Computed values

r2SCAN+rVV10 run on LaAlO₃ (amorphous), reaction Al-O + H2O → Al-OH + H-O of one molecule with one Al-O bond, at one Al–O bond, 1.71 Å long, picked to give a low transition state, the attacked Al bound to 4 O and the leaving O bound to 1 Al and 2 La at 128° and 130° to the bond, once reacted (remark: a learned potential made the glass; other bonds change too; the attacked bond doesn't fully break) finished: internuclear distance r between the attacked aluminum and the leaving oxygen = 1.82 Å, d(Al–O) between the attacked atom and the O from the molecule = 1.86 Å, distance of the transferred hydrogen atom from the molecule's oxygen atom = 3.31 Å, distance between the leaving O and the transferred H = 0.99 Å